Crystal & Symmetry & Theory & ab-plane hole mass [mₑ] & m*_h,∥c [mₑ] \\
\hline
O2PuTeY & I4mm, No. 107 & r²SCAN & 5.6 & 14 \\
H2Si2O3 & R-3 & r2SCAN+rVV10 & 13 & 10 \\